Computed values

1. LiIr2Tl (P63/mmc): DFT (PBEsol) volume 16.4 Å³/atom
2. Ga5AlP6 (Cm): DFT (PBEsol) volume 20.1 Å³/atom
3. Pb5S2Te3 (I4/mmm): DFT (PBEsol) volume 30.5 Å³/atom
4. LaAgGa3 (I-4m2): PET-MAD-S 1.6 (machine-learned potential) volume 20.3 Å³/atom
5. Sr2HfFeO6 (Fm-3m), ε_biax = -0.8% in the (001) plane: DFT (r2SCAN) volume 11.9 Å³/atom
6. Ti2PtPdSi4 (Pm): MACE-MPA-0 (machine-learned potential) volume 14.6 Å³/atom
7. CdIn2Se4 (Fmm2): DFT (PBEsol) volume 28.0 Å³/atom
8. Ga2AlPAs2 (P3m1): MACE-MPA-0 (machine-learned potential) volume 22.6 Å³/atom